{"compound": "tetragonal In2Ti4C", "space_group": "I41/amd, no. 141", "system": "Nb on the Ti site (Nb_Ti) (13-fold site), 1 out of 16", "method": "r2SCAN", "density of states within about 0.4 eV of the Fermi level [states/eV per atom]": 0.693}
{"compound": "tetragonal NbTi2Ge2", "space_group": "P4/mbm, no. 127", "system": "neutral Ti monovacancy (V_Ti), 40-atom supercell", "method": "HISS", "density of states within about 0.4 eV of the Fermi level [states/eV per atom]": 0.390}
{"compound": "tetragonal AuPtCa2", "space_group": "P4/mmm, no. 123", "system": "In on the Au site (In_Au), 1 out of 8", "method": "r2SCAN", "density of states within about 0.4 eV of the Fermi level [states/eV per atom]": 0.414}
{"compound": "orthorhombic ZnNi4Y2Ge3", "space_group": "C222, no. 21", "system": "Al on the Ni site (Al_Ni) (site 2 of 3), 1 out of 12", "method": "HSE06", "density of states within about 0.4 eV of the Fermi level [states/eV per atom]": 0.384}
{"compound": "alpha-Pt2Si", "system": "Ag on the Pt site (Ag_Pt), 1 out of 16", "method": "r2SCAN", "density of states within about 0.4 eV of the Fermi level [states/eV per atom]": 0.260}
{"compound": "tetragonal RuLaBa2S5O", "space_group": "I4mm, no. 107", "method": "r2SCAN", "remark": "not the ground state", "density of states within about 0.4 eV of the Fermi level [states/eV per atom]": 0.398, "spin polarisation near the Fermi level [%]": -18.12, "largest spin moment on one atom [μB]": 1.494}
{"compound": "Y2Pt5Cu5", "space_group": "Pmmm", "system": "neutral Pt-on-Cu antisite (next to 3 Cu and 5 Pt), 24-atom cell", "method": "PBEsol", "density of states within about 0.4 eV of the Fermi level [states/eV per atom]": 0.435}
{"compound": "Sr2Au2Ge3", "space_group": "P21/m", "system": "neutral Au interstitial, 28-atom cell", "method": "r2SCAN", "density of states within about 0.4 eV of the Fermi level [states/eV per atom]": 0.311}
{"compound": "face-centered cubic Ni", "method": "PBEsol", "density of states within about 0.4 eV of the Fermi level [states/eV per atom]": 1.506, "spin polarisation near the Fermi level [%]": -67.60, "shear modulus (Hill average) [GPa]": 108.0, "Young's modulus (Hill average) [GPa]": 279.8, "elastic constant C11 [GPa]": 318.1, "elastic constant C12 [GPa]": 183.1, "observed": "shear modulus 80 GPa, Young's modulus 207 GPa, C11 248.1 GPa (fcc, 298 K), C12 147.3 GPa (cubic, single crystal, 298 K)"}
{"compound": "V5GaGe2", "space_group": "C2/c", "system": "neutral Ge-on-V antisite (6-fold site), 32-atom cell", "method": "HSE06", "density of states within about 0.4 eV of the Fermi level [states/eV per atom]": 0.535}
{"compound": "hexagonal MoW4TaN6", "space_group": "P-6m2, no. 187", "system": "neutral C interstitial defect (C_i), 48-atom supercell", "method": "PBEsol", "density of states within about 0.4 eV of the Fermi level [states/eV per atom]": 0.407}
{"compound": "cubic MoCs2Br6", "space_group": "Fm-3m, no. 225", "method": "PBEsol", "density of states within about 0.4 eV of the Fermi level [states/eV per atom]": 0.416, "spin polarisation near the Fermi level [%]": 99.40, "largest spin moment on one atom [μB]": 1.525}